Relaxed structures from a DFT study of atomic Cl adsorbed on Al/Co-terminated CoAl(110) precovered with 5.5 C2H5 per nm²

They can include metastable forms and reference structures, such as a clean host or a free molecule. Learned potentials proposed many of the starting structures, and made any amorphous part.

A slab (Al32C10ClCo32H25), relaxed in rev-vdW-DF2 with the first 32 atoms held:
100
Lattice="9.8332 0 0 -3.2777 9.2708 0 0 0 22.5" pbc="T T F"
Al 0 0 6
Co 2.458 0 6
Al 4.917 0 6
Co 7.375 0 6
Co -0.819 2.318 6
Al 1.639 2.318 6
Co 4.097 2.318 6
Al 6.555 2.318 6
Al -1.639 4.635 6
Co 0.819 4.635 6
Al 3.278 4.635 6
Co 5.736 4.635 6
Co -2.458 6.953 6
Al 0 6.953 6
Co 2.458 6.953 6
Al 4.917 6.953 6
Co 0.819 1.159 8.007
Al 3.278 1.159 8.007
Co 5.736 1.159 8.007
Al 8.194 1.159 8.007
Al 0 3.477 8.007
Co 2.458 3.477 8.007
Al 4.917 3.477 8.007
Co 7.375 3.477 8.007
Co -0.819 5.794 8.007
Al 1.639 5.794 8.007
Co 4.097 5.794 8.007
Al 6.555 5.794 8.007
Al -1.639 8.112 8.007
Co 0.819 8.112 8.007
Al 3.278 8.112 8.007
Co 5.736 8.112 8.007
Co 7.362 0.004 10.011
Co 4.096 2.32 9.994
Al 6.561 2.312 10.043
Co 9.012 2.302 9.991
Al -1.623 4.621 9.976
Co 0.849 4.623 9.973
Al 3.298 4.634 10.04
Co 5.744 4.64 9.991
Al 0.001 6.938 10.015
Co -2.45 6.955 10.008
Co 2.461 6.965 10.005
Al 4.917 6.958 9.993
Co -0.829 9.265 10.033
Al 6.553 9.261 10.047
Al 4.914 0.001 10.058
Al 1.658 2.294 10.052
Co -0.747 5.645 11.927
Al 0.124 3.391 11.968
Al 4.975 3.468 12.022
Co 7.498 3.486 11.963
Al 1.715 5.737 12.031
Al 6.65 5.744 12.019
Co 4.216 5.812 11.979
Co 0.846 7.976 11.975
Co 5.762 7.992 11.974
Co 0.81 1.079 12.059
Al 8.219 1.134 12.078
Al 3.311 1.163 12.068
Co 5.749 1.152 12.058
Co 2.534 3.491 12.09
Al -1.635 8.085 12.123
Al 3.277 8.126 12.087
C 7.826 4.917 13.631
C 4.487 7.262 13.62
H 4.506 6.118 13.741
H 5.59 7.533 13.747
H 7.839 3.782 13.765
H -0.919 5.188 13.768
C 5.088 1.246 14.02
C -0.036 1.43 13.954
H 8.688 1.353 14.107
C 2.568 3.632 14.141
Cl -0.133 7.879 14.055
H 3.996 1.37 14.205
H 0.136 2.489 14.232
H 5.26 0.218 14.354
H 3.615 3.82 14.425
H 2.335 2.615 14.492
H 1.845 5.668 14.621
H 5.618 3.264 14.726
H 0.628 4.41 14.844
C 1.706 4.618 14.933
H 6.042 5.314 14.898
C 7.127 5.493 14.883
H 2.729 7.613 14.925
C 3.815 7.787 14.908
H -2.944 8.777 14.933
H 6.876 2.057 14.987
C 5.785 2.207 14.981
H 7.297 6.576 14.957
H 3.984 8.867 15.022
C 0.567 0.572 15.07
H 1.662 0.654 15.106
H 7.544 5.033 15.795
H 4.244 7.288 15.796
H 5.416 2.062 16.015
H 1.95 4.575 16.012
H 0.172 0.883 16.055

A slab (Al32C10ClCo32H25), relaxed in rev-vdW-DF2 with the first 32 atoms held:
100
Lattice="9.8332 0 0 -3.2777 9.2708 0 0 0 22.5" pbc="T T F"
Al 0 0 6
Co 2.458 0 6
Al 4.917 0 6
Co 7.375 0 6
Co -0.819 2.318 6
Al 1.639 2.318 6
Co 4.097 2.318 6
Al 6.555 2.318 6
Al -1.639 4.635 6
Co 0.819 4.635 6
Al 3.278 4.635 6
Co 5.736 4.635 6
Co -2.458 6.953 6
Al 0 6.953 6
Co 2.458 6.953 6
Al 4.917 6.953 6
Co 0.819 1.159 8.007
Al 3.278 1.159 8.007
Co 5.736 1.159 8.007
Al 8.194 1.159 8.007
Al 0 3.477 8.007
Co 2.458 3.477 8.007
Al 4.917 3.477 8.007
Co 7.375 3.477 8.007
Co -0.819 5.794 8.007
Al 1.639 5.794 8.007
Co 4.097 5.794 8.007
Al 6.555 5.794 8.007
Al -1.639 8.112 8.007
Co 0.819 8.112 8.007
Al 3.278 8.112 8.007
Co 5.736 8.112 8.007
Co 7.382 0.006 9.993
Al 9.828 0.012 10.043
Co -0.826 2.336 10.019
Al 1.641 2.316 9.982
Co 4.12 2.309 9.982
Co 0.817 4.623 10.001
Al 3.3 4.62 10.031
Co 5.741 4.639 10.015
Al -0.005 6.942 9.975
Co 2.463 6.94 9.978
Co 7.365 6.966 10.01
Co -0.829 9.263 9.978
Al 1.657 9.257 10.014
Al 6.567 2.314 10.077
Al -1.64 4.638 10.072
Al 4.929 6.946 10.066
Co 2.515 3.335 11.95
Co 0.849 7.984 11.899
Al 3.375 1.062 11.969
Co 0.938 1.206 11.961
Al 1.751 5.697 12.011
Co -0.686 5.833 11.96
Al 3.314 8.059 11.991
Al -1.673 8.157 12.044
Co 5.725 1.034 12.089
Al 8.22 1.141 12.07
Al 4.958 3.425 12.069
Al -0.004 3.502 12.122
Co 7.396 3.464 12.12
Co 4.108 5.725 12.058
Al 6.582 5.802 12.084
Co 5.787 8.168 12.085
C 1.286 2.656 13.615
H 2.398 2.949 13.684
H 1.351 1.527 13.754
Cl -0.254 7.261 13.821
C 3.139 6.076 13.898
C 5.413 8.857 14.016
C 5.48 0.696 14.108
C 7.041 3.569 14.141
H 2.064 5.789 14.055
H 8.357 0.644 14.173
H 3.086 7.147 14.18
H 2.289 8.893 14.34
H 5.994 3.316 14.38
H 4.532 8.294 14.363
H 6.386 1.169 14.513
H 7.613 2.7 14.51
H 3.334 0.708 14.604
H 6.885 5.697 14.628
H 4.131 2.285 14.816
C 4.277 1.198 14.908
C 0.693 3.189 14.937
H 0.626 4.288 14.944
H 3.929 4.284 14.88
H -1.346 5.03 14.889
H -2.415 9.248 14.852
C 7.421 4.792 14.961
C 3.895 5.371 15.027
H -0.315 2.794 15.12
H 4.928 5.732 15.089
H 6.852 7.597 15.088
C 6.522 8.643 15.052
H 1.327 2.888 15.79
H 4.405 0.978 15.985
H 7.168 4.65 16.03
H 3.412 5.565 16.003
H 6.159 8.911 16.063

A slab (Al32C10ClCo32H25), relaxed in rev-vdW-DF2 with the first 32 atoms held:
100
Lattice="9.8332 0 0 -3.2777 9.2708 0 0 0 22.5" pbc="T T F"
Al 0 0 6
Co 2.458 0 6
Al 4.917 0 6
Co 7.375 0 6
Co -0.819 2.318 6
Al 1.639 2.318 6
Co 4.097 2.318 6
Al 6.555 2.318 6
Al -1.639 4.635 6
Co 0.819 4.635 6
Al 3.278 4.635 6
Co 5.736 4.635 6
Co -2.458 6.953 6
Al 0 6.953 6
Co 2.458 6.953 6
Al 4.917 6.953 6
Co 0.819 1.159 8.007
Al 3.278 1.159 8.007
Co 5.736 1.159 8.007
Al 8.194 1.159 8.007
Al 0 3.477 8.007
Co 2.458 3.477 8.007
Al 4.917 3.477 8.007
Co 7.375 3.477 8.007
Co -0.819 5.794 8.007
Al 1.639 5.794 8.007
Co 4.097 5.794 8.007
Al 6.555 5.794 8.007
Al -1.639 8.112 8.007
Co 0.819 8.112 8.007
Al 3.278 8.112 8.007
Co 5.736 8.112 8.007
Co 2.439 0.003 10.008
Co 7.352 0.005 10.016
Al 9.814 0.001 10.039
Co 4.096 2.313 10
Co 9.008 2.316 9.997
Al -1.616 4.626 10.023
Co 0.843 4.625 9.98
Al 3.3 4.623 10.041
Co 5.747 4.622 9.983
Co -2.451 6.963 9.984
Al 0.01 6.955 9.984
Co 2.469 6.963 10
Al 4.916 6.952 9.986
Al 4.911 0.001 10.064
Al 1.643 2.305 10.065
Al 6.56 2.313 10.068
Co -0.676 5.799 11.927
Al 0.061 3.466 12.017
Al 1.762 5.731 12.011
Al 6.668 5.738 11.972
Co 4.221 5.812 11.973
Co 0.825 7.984 11.962
Co 5.727 7.986 11.959
Al -1.702 8.133 12.045
Co 0.773 1.095 12.071
Al 3.282 1.128 12.059
Al 8.213 1.148 12.064
Co 5.741 1.158 12.099
Co 2.515 3.467 12.101
Al 4.962 3.463 12.055
Co 7.465 3.533 12.081
Al 3.25 8.128 12.119
C 4.508 7.231 13.621
H 4.538 6.086 13.726
H 5.61 7.492 13.743
Cl -0.427 7.144 13.818
C -0.041 1.272 13.986
H 8.683 1.221 14.141
C 5.478 1.498 14.106
C 2.566 3.551 14.148
C 7.658 3.887 14.102
H 0.173 2.305 14.313
H 5.383 2.572 14.343
H -1.138 4.177 14.33
H 6.482 1.239 14.478
H 2.207 2.571 14.488
H 7.53 2.872 14.503
H 3.625 3.606 14.453
H 3.411 0.975 14.606
H 2.084 5.651 14.614
H 6.911 5.894 14.617
H 0.718 4.547 14.805
H 5.695 4.608 14.812
C 4.439 0.758 14.936
C 1.81 4.628 14.924
C 6.769 4.837 14.908
H 2.755 7.593 14.925
C 3.845 7.727 14.923
H -2.999 8.544 14.857
H 1.278 8.941 14.881
C 0.537 0.325 15.043
H 1.633 0.375 15.084
H 4.048 8.794 15.087
H 4.247 7.176 15.791
H 0.157 0.592 16.047
H 4.493 1.061 16
H 2.024 4.561 16.009
H 7.016 4.78 15.985

A slab (Al32C10ClCo32H25), relaxed in rev-vdW-DF2 with the first 32 atoms held:
100
Lattice="9.8332 0 0 -3.2777 9.2708 0 0 0 22.5" pbc="T T F"
Al 0 0 6
Co 2.458 0 6
Al 4.917 0 6
Co 7.375 0 6
Co -0.819 2.318 6
Al 1.639 2.318 6
Co 4.097 2.318 6
Al 6.555 2.318 6
Al -1.639 4.635 6
Co 0.819 4.635 6
Al 3.278 4.635 6
Co 5.736 4.635 6
Co -2.458 6.953 6
Al 0 6.953 6
Co 2.458 6.953 6
Al 4.917 6.953 6
Co 0.819 1.159 8.007
Al 3.278 1.159 8.007
Co 5.736 1.159 8.007
Al 8.194 1.159 8.007
Al 0 3.477 8.007
Co 2.458 3.477 8.007
Al 4.917 3.477 8.007
Co 7.375 3.477 8.007
Co -0.819 5.794 8.007
Al 1.639 5.794 8.007
Co 4.097 5.794 8.007
Al 6.555 5.794 8.007
Al -1.639 8.112 8.007
Co 0.819 8.112 8.007
Al 3.278 8.112 8.007
Co 5.736 8.112 8.007
Co 7.362 0.004 10.011
Co 4.096 2.32 9.993
Al 6.561 2.312 10.043
Co 9.012 2.302 9.991
Al -1.623 4.621 9.976
Co 0.849 4.623 9.973
Al 3.298 4.634 10.04
Co 5.744 4.64 9.991
Al 0 6.938 10.015
Co -2.45 6.955 10.008
Co 2.46 6.965 10.005
Al 4.917 6.958 9.993
Co -0.83 9.265 10.033
Al 6.553 9.261 10.047
Al 4.913 0 10.058
Al 1.658 2.294 10.052
Co -0.748 5.645 11.928
Al 0.124 3.391 11.968
Al 4.974 3.468 12.023
Co 7.498 3.486 11.964
Al 1.715 5.737 12.031
Al 6.65 5.743 12.019
Co 4.216 5.812 11.979
Co 0.845 7.975 11.976
Co 5.762 7.991 11.975
Co 0.81 1.08 12.059
Al 8.218 1.134 12.078
Al 3.31 1.163 12.068
Co 5.748 1.152 12.058
Co 2.533 3.491 12.091
Al -1.637 8.085 12.124
Al 3.277 8.125 12.087
C 7.823 4.913 13.632
C 4.486 7.263 13.62
H 4.507 6.118 13.741
H 5.589 7.535 13.747
H 7.835 3.778 13.764
H -0.922 5.183 13.772
C 5.087 1.24 14.02
C -0.037 1.429 13.954
H 8.686 1.349 14.107
C 2.57 3.632 14.141
Cl -0.136 7.873 14.055
H 3.995 1.367 14.205
H 0.132 2.489 14.232
H 5.257 0.211 14.35
H 3.617 3.818 14.426
H 2.334 2.617 14.493
H 1.853 5.67 14.619
H 5.617 3.254 14.736
H 0.631 4.415 14.842
C 1.71 4.621 14.932
H 6.036 5.31 14.894
C 7.121 5.487 14.883
H 2.729 7.61 14.928
C 3.815 7.785 14.91
H -2.941 8.775 14.931
H 6.878 2.048 14.985
C 5.786 2.196 14.984
H 7.293 6.57 14.961
H 3.982 8.866 15.025
C 0.567 0.571 15.069
H 1.661 0.656 15.106
H 7.535 5.024 15.796
H 4.245 7.286 15.796
H 5.423 2.044 16.018
H 1.953 4.578 16.012
H 0.171 0.88 16.055

A slab (Al32C10ClCo32H25), relaxed in rev-vdW-DF2 with the first 32 atoms held:
100
Lattice="9.8332 0 0 -3.2777 9.2708 0 0 0 22.5" pbc="T T F"
Al 0 0 6
Co 2.458 0 6
Al 4.917 0 6
Co 7.375 0 6
Co -0.819 2.318 6
Al 1.639 2.318 6
Co 4.097 2.318 6
Al 6.555 2.318 6
Al -1.639 4.635 6
Co 0.819 4.635 6
Al 3.278 4.635 6
Co 5.736 4.635 6
Co -2.458 6.953 6
Al 0 6.953 6
Co 2.458 6.953 6
Al 4.917 6.953 6
Co 0.819 1.159 8.007
Al 3.278 1.159 8.007
Co 5.736 1.159 8.007
Al 8.194 1.159 8.007
Al 0 3.477 8.007
Co 2.458 3.477 8.007
Al 4.917 3.477 8.007
Co 7.375 3.477 8.007
Co -0.819 5.794 8.007
Al 1.639 5.794 8.007
Co 4.097 5.794 8.007
Al 6.555 5.794 8.007
Al -1.639 8.112 8.007
Co 0.819 8.112 8.007
Al 3.278 8.112 8.007
Co 5.736 8.112 8.007
Co 7.381 0.009 9.988
Co -0.817 2.314 9.995
Al 1.655 2.307 9.965
Co 4.123 2.312 9.968
Al 6.571 2.315 10.035
Al -1.635 4.637 9.993
Co 0.838 4.643 10.021
Al 3.284 4.63 10.032
Co 5.74 4.652 10.022
Al -0.006 6.936 10.031
Co 2.447 6.936 10.023
Co 7.359 6.951 10.027
Co -0.82 9.247 10.002
Al -3.27 9.262 10.031
Al 1.66 9.255 10.028
Al 4.918 6.951 10.065
Co 0.959 1.163 11.929
Co 2.539 3.317 11.921
Al 3.411 1.078 11.966
Al 0.093 3.417 12.009
Al 4.987 3.419 12.029
Co 7.496 3.476 11.965
Co -0.768 5.673 11.954
Co 4.113 5.685 12.04
Co 0.869 8.005 11.973
Al 3.307 8.108 11.986
Al 8.25 1.135 12.06
Co 5.803 1.17 12.073
Al 6.554 5.821 12.124
Al -1.626 8.09 12.109
Co 5.801 8.169 12.058
Al 1.694 5.731 12.221
C 1.225 2.542 13.613
H 7.861 3.721 13.643
C 7.726 4.872 13.621
H 1.283 1.407 13.719
H 2.304 2.823 13.766
H -1.033 5.214 13.774
H 4.139 5.663 13.831
C 2.999 5.593 13.944
Cl -0.172 8.201 14.048
C 5.331 8.901 13.961
H 8.236 0.678 14.104
C 5.745 1.385 14.127
H 4.438 8.327 14.263
H 6.706 1.838 14.419
H 2.877 4.587 14.363
H 5.773 0.34 14.473
H 2.526 7.641 14.635
H 4.556 3.17 14.651
H 3.667 1.632 14.79
H 0.691 0.103 14.947
C 4.655 2.103 14.922
H -0.56 2.696 14.906
C 0.485 3.041 14.874
H 0.478 4.14 14.94
H 5.947 5.448 14.863
C 7.007 5.162 14.965
C 2.607 6.614 15.02
H 6.746 7.698 15.106
C 6.371 8.724 15.069
H 1.621 6.373 15.444
H 7.522 5.971 15.5
H 7.037 4.27 15.613
H 0.982 2.659 15.783
H 3.337 6.62 15.849
H 4.879 2.071 16.005
H 5.921 8.955 16.054

A slab (Al32C10Co32H25), relaxed in rev-vdW-DF2 with the first 32 atoms held:
99
Lattice="9.8332 0 0 -3.2777 9.2708 0 0 0 22.5" pbc="T T F"
Al 0 0 6
Co 2.458 0 6
Al 4.917 0 6
Co 7.375 0 6
Co -0.819 2.318 6
Al 1.639 2.318 6
Co 4.097 2.318 6
Al 6.555 2.318 6
Al -1.639 4.635 6
Co 0.819 4.635 6
Al 3.278 4.635 6
Co 5.736 4.635 6
Co -2.458 6.953 6
Al 0 6.953 6
Co 2.458 6.953 6
Al 4.917 6.953 6
Co 0.819 1.159 8.007
Al 3.278 1.159 8.007
Co 5.736 1.159 8.007
Al 8.194 1.159 8.007
Al 0 3.477 8.007
Co 2.458 3.477 8.007
Al 4.917 3.477 8.007
Co 7.375 3.477 8.007
Co -0.819 5.794 8.007
Al 1.639 5.794 8.007
Co 4.097 5.794 8.007
Al 6.555 5.794 8.007
Al -1.639 8.112 8.007
Co 0.819 8.112 8.007
Al 3.278 8.112 8.007
Co 5.736 8.112 8.007
Co 2.438 0.011 9.997
Al 4.911 0.008 10.033
Co 7.358 0.003 10.014
Co 4.091 2.323 9.998
Co 9.01 2.311 9.997
Al -1.621 4.624 10.009
Co 0.847 4.623 9.983
Co 5.74 4.623 9.984
Co -2.457 6.96 9.973
Al 0.009 6.956 9.994
Co 2.473 6.957 10
Al 4.917 6.951 9.993
Al 1.64 2.308 10.076
Al 6.558 2.313 10.071
Al 3.285 4.634 10.055
Al 6.549 9.263 10.051
Co -0.754 5.797 11.901
Co 0.817 8.077 11.923
Al 0.052 3.463 12.021
Al 4.955 3.464 12.049
Al 6.654 5.743 11.975
Co 4.197 5.819 11.983
Co 5.727 7.993 11.975
Co 0.767 1.067 12.095
Co 5.715 1.134 12.087
Al 3.264 1.155 12.058
Al 8.201 1.152 12.062
Co 2.497 3.505 12.117
Co 7.462 3.533 12.076
Al 1.671 5.798 12.076
Al -1.623 8.072 12.082
Al 3.258 8.126 12.109
C 4.524 7.214 13.628
H 4.518 6.062 13.717
H 5.628 7.439 13.767
C -0.007 1.192 14.017
C 5.46 1.355 14.11
C 7.683 3.81 14.106
H 8.721 1.145 14.186
C 2.566 3.586 14.165
H 0.227 2.216 14.359
H 5.383 2.415 14.405
H -1.107 4.059 14.358
H 6.454 1.049 14.47
H 2.199 2.603 14.494
H 7.52 2.79 14.483
H 3.626 3.629 14.47
H 1.048 8.795 14.588
H 3.387 1.016 14.678
H 2.128 5.681 14.684
H 6.994 5.825 14.657
H 0.726 4.616 14.802
H 5.731 4.577 14.795
H -2.975 8.44 14.842
C 4.383 0.589 14.871
C 6.81 4.768 14.922
H 2.766 7.706 14.895
C 3.863 7.709 14.932
C 0.59 0.212 15.037
H 1.687 0.238 15.038
C 1.817 4.659 14.956
H 4.186 8.734 15.162
H 4.168 7.071 15.78
H 4.54 0.651 15.966
H 1.997 4.549 16.043
H 7.03 4.671 16.002
H 0.252 0.465 16.06
